Computed values

V_O–H pair near the Al2O3/GaN(0001) heterointerface, a-Al2O3/GaN(0001) Ga-face, interface 1, 1.1 Å into the a-Al2O3
functional: r2SCAN
remark: one site in one model; includes a wider rearrangement of the stack; a lower structure may be missing; not checked against measurements
energy gained by binding H, relative to interstitial H 5.1 Å into a-Al2O3, for EF at the centre of the GaN gap: -0.33 eV